## tetragonal ZrSc7Bi4 in I-42m
DFT (r2SCAN) results
electronic density of states near the Fermi level (within about 0.4 eV): 0.823 states/eV per atom

## triclinic HfScAu8Zn2 in P-1
vdW-DF-cx results
electronic density of states near the Fermi level (within about 0.4 eV): 0.347 states/eV per atom

## orthorhombic Li2Ni4AsP3 in Amm2
DFT (PBEsol) results
electronic density of states near the Fermi level (within about 0.4 eV): 0.519 states/eV per atom
G_Hill: 36.37 GPa
Young's modulus (Voigt–Reuss–Hill average): 99.31 GPa
highest phonon frequency at q = 0 for the cell used in the calculation: 468.8 cm⁻¹
energy relative to the composition-weighted average of LiNi2P2 and LiNi2As2 in their I4/mmm forms: 8.328 meV atom⁻¹
ν_VRH: 0.365

## monoclinic SrTaP2O8 in C2/m
DFT (LDA) results
electronic density of states near the Fermi level (within about 0.4 eV): 0.440 states/eV per atom

## tetragonal LuScTi4Co6 in I4/mmm
DFT (r2SCAN) results
electronic density of states near the Fermi level (within about 0.4 eV): 0.437 states/eV per atom
spin polarization near E_F: 63.08 %
largest single-site spin moment (m_max): 1.326 Bohr magnetons

## orthorhombic Sr4NiPtCu2P4 in Imm2, -2% (001) biaxial strain
DFT (r2SCAN) results
electronic density of states near the Fermi level (within about 0.4 eV): 0.318 states/eV per atom
total energy per atom referenced to zero strain: 8.186 meV atom⁻¹
average of the two in-plane principal stresses (tension taken as positive): -3.234 GPa

## Ba2Mg3CdGe4 in C222
DFT (r2SCAN) results
electronic density of states near the Fermi level (within about 0.4 eV): 0.279 states/eV per atom
G_Hill: 37.65 GPa
Young's modulus (Voigt–Reuss–Hill average): 90.03 GPa
highest phonon frequency at q = 0 for the cell used in the calculation: 272.9 cm⁻¹
energy relative to the composition-weighted average of BaMg2Ge2 and BaCd2Ge2 in their I4/mmm forms: -7.598 meV atom⁻¹
ν_VRH: 0.195

## Bi2CuO4 in P4/ncc
DFT (PBEsol) results
remark: not the ground state
electronic density of states near the Fermi level (within about 0.4 eV): 0.167 states/eV per atom
spin polarization near E_F: 46.69 %
largest single-site spin moment (m_max): 0.530 Bohr magnetons
experiment: ordered moment = 0.63 μB (for Cu, very low temperature)

## trigonal Nb3VW2 in P3m1
AM05 results
electronic density of states near the Fermi level (within about 0.4 eV): 1.027 states/eV per atom

## L10 ZnPt in P4/mmm
MS-PBEl results
electronic density of states near the Fermi level (within about 0.4 eV): 0.221 states/eV per atom

## orthorhombic Sc2IrPd in Cmmm
hybrid DFT (HSE06) results
electronic density of states near the Fermi level (within about 0.4 eV): 0.362 states/eV per atom

## cubic ordered PdAl0.75Ga0.25 in Im-3m
r2SCAN+rVV10 results
electronic density of states near the Fermi level (within about 0.4 eV): 0.291 states/eV per atom
energy relative to the composition-weighted average of PdAl and PdGa in their Pm-3m forms: 2.814 meV atom⁻¹

## tetragonal Fe2CoSi in I-4m2
DFT (LDA) results
electronic density of states near the Fermi level (within about 0.4 eV): 0.673 states/eV per atom
spin polarization near E_F: -5.20 %
largest single-site spin moment (m_max): 2.614 Bohr magnetons

## Hf5S2Se6Te2 in P3m1
DFT (LDA) results
electronic density of states near the Fermi level (within about 0.4 eV): 0.234 states/eV per atom

## rhombohedral Pt3Al in R-3m
hybrid DFT (HSE06) results
electronic density of states near the Fermi level (within about 0.4 eV): 0.476 states/eV per atom

## rhombohedral Y6BiO12 in R-3, -2.4% [0001] uniaxial strain
r2SCAN-L results
electronic density of states near the Fermi level (within about 0.4 eV): 0.602 states/eV per atom